TiNi₉Zn₂ (space group P4/mmm), neutral Vac_Zn defect, 48-atom simulation cell | vdW-DF2 | density of states within about 0.4 eV of the Fermi level 1.097 states/eV per atom | spin polarisation near the Fermi level -25.08 % | largest spin moment on one atom 0.479 μB
Au₂Ag (space group Pnma), (100) face, 11.6 Å thin film | HSE | computed band gap 0.00 eV
SrAgBiSe3 (space group P21/m), Sb substituting for Bi, 1 in 4 | mBEEF | computed widest gap near the Fermi level 1.113 eV | computed gap between filled and empty levels 1.113 eV
AlSiO₃, (10-10)-oriented film, ~8 Å thick, indexed on the ordered crystal's axes | r²SCAN | ionization energy 6.11 eV
SrS3 (space group P-421m) | GGA-PBEsol (remark: without LO-TO splitting) | highest zone-center phonon 443 cm⁻¹
NbWCrN₃ (space group Cm), neutral Vac_W defect, 24-atom cell, μ_i = μ_i(pure element) | HSE (remark: doubtful: it includes the strain energy of another functional's geometry) | formation energy 5.25 eV
La₂Pd₃AuAs₄ (space group P-4m2), neutral Oᵢ defect, 30-atom cell, μ_i = μ_i(pure element) | GGA-PBEsol | formation energy -1.77 eV
TiNbZn2 (space group P4/mmm), neutral H interstitial, 32-atom cell | r2SCAN+SOC | density of states within about 0.4 eV of the Fermi level 0.587 states/eV per atom
TaMoC₂ (space group P4/mmm) | HSE (remark: doubtful: it includes the strain energy of another functional's geometry) | energy of mixing from TaC and MoC in the Fm-3m structure 10.12 meV/atom
Ag₂Cu₃ (space group P4/mmm), (100) face, 4.2 Å thin film | GGA-PBEsol | work function 4.34 eV
Ag₂PdSn (space group P-6m2), In_Pd defect, site fraction 1/9 | r²SCAN (remark: doubtful) | substitution energy -1.12 eV
YSc₄Pd₅ (space group P4/mmm), (110) face, 4.7 Å thin film | HSE | computed band gap 0.00 eV
TaTi₃Mo₂ (space group P4/mmm) | HSE | computed band gap 0.00 eV
Ca₂Pt₂In (space group C2/c), (100) face, 9.7 Å thin film | r2SCAN+SOC | density of states within about 0.2 eV of the Fermi level 0.491 states/eV per atom
MgCd3STe3 (space group P3m1), (11-20) surface, 6.7 Å film | r²SCAN | surface energy 0.27 J/m²
PdNi₂Ge₄ (space group R-3m), Fe_Ni defect, site fraction 1/8 | r²SCAN | lattice constant a 3.794 Å | lattice constant c 25.55 Å | mean distance from the doped site to its 8 nearest neighbours 2.428 Å | change in volume per atom -0.191 %
CoNi₂Ga₆ (space group P-3m1), (10-10) face, 3.5 Å thin film | MACE-MPA-0 (machine-learned potential) | surface energy 1.15 J/m²
Ba₂AuTe₂F₂ (space group P-4m2), neutral Vac_F defect (site 1 of 2), 28-atom cell, μ_i = μ_i(pure element) | DFT-LDA (remark: doubtful: it includes the strain energy of another functional's geometry) | formation energy 4.86 eV
WO3 (space group P4/nmm), Hf substituting for W, 12.5% Hf | GGA-PBEsol | computed widest gap near the Fermi level 1.145 eV | computed gap between filled and empty levels 0.000 eV; vs experiment: undoped WO3 (phase not stated): band gap = 2.7 eV (indirect, approximate)
BaTaSe₃ (space group P6₃/mmc), K_Ba defect, site fraction 1/6 | GGA-PBEsol | density of states within about 0.4 eV of the Fermi level 0.286 states/eV per atom
Y8ZnP3Te4 (space group R-3m) | r²SCAN | density of states within about 0.4 eV of the Fermi level 0.401 states/eV per atom
ordered AgCNTe₀.₇₅S₀.₂₅ (space group Pm) | GGA-PBEsol | electron effective mass 0.54 electron masses
NbPd₂ (space group Fmmm) | GGA-PBEsol (remark: doubtful: it relaxed to a cell whose proportions differ from the given one's by over 8%) | computed band gap 0.00 eV
BaInP (space group P4/nmm) | OFR2 | density of states within about 0.4 eV of the Fermi level 0.276 states/eV per atom
Hf₂IrSi₂, (100)-oriented film, film thickness ~8 Å, plane indexed on the ordered lattice, Co replacing the outermost Ir atoms | vdW-DF2 | magnetic moment 0.00 μB per atom
H6Cu3ZnO6Cl2 (space group P-3m1), neutral Zn-on-Cu antisite, 36-atom cell | B3LYP (remark: doubtful) | computed widest gap near the Fermi level 3.475 eV
Hf2Ge (space group I4/mcm), Sc substituting for Hf, 1 in 16 | r²SCAN | substitution energy 0.23 eV
Sc₈C₂N₃ (space group C2/m), (110) face, 16.6 Å thin film | HSE | computed band gap 0.00 eV
In₅GaNAs₅ (space group P1), neutral Vac_As defect (site 4 of 5), 24-atom cell, μ_i = μ_i(pure element) | HSE (remark: doubtful: it includes the strain energy of another functional's geometry) | formation energy 2.41 eV
Ni2CuTe6 (space group C2/m) | HSE06+D3(BJ) | volume 21.2 Å³ per atom
MgHg₂Se₃ (space group Imm2) | GGA-PBEsol | shear modulus (Hill average) 14.09 GPa | Young's modulus (Hill average) 38.60 GPa | Poisson's ratio (Hill average) 0.370 | longitudinal speed of sound in a polycrystal 3.222 km/s | transverse speed of sound in a polycrystal 1.464 km/s | elastic Debye temperature 162.0 K
BaAg₂Bi₂ (space group P4/nmm), (100) face, 9.9 Å thin film | r²SCAN | density of states within about 0.2 eV of the Fermi level 0.464 states/eV per atom